When charge-compensated Nd-doped tetragonal HfO2 (P42/nmc) with Nd on 6.25% of cation sites and vacancies on 1.56% of O sites (ε_xx = ε_yy = 0% referred to the polar phase's (001) plane, this phase's own lowest-energy orientation, one SQS realization, Hf30Nd2O63) is calculated with r2SCAN+rVV10 (remark: the tetragonal cell is distorted, and is tetragonal only on average), the mean Bader charge of Nd is 2.22 e, the mean Bader charge of Hf is 2.73 e and the mean Bader charge of O is -1.37 e.
We ran r2SCAN+rVV10 on polar orthorhombic (Pca21) ZrO2 with Nd on 6.25% of the cation sites and compensating vacancies on 1.56% of the O sites (ε_xx = ε_yy = 0% referred to the polar phase's (111) plane, this phase's own lowest-energy orientation, one SQS realization, Zr30Nd2O63) and found that its mean Bader charge of Nd is 2.20 e, its mean Bader charge of Zr is 2.69 e and its mean Bader charge of O is -1.35 e.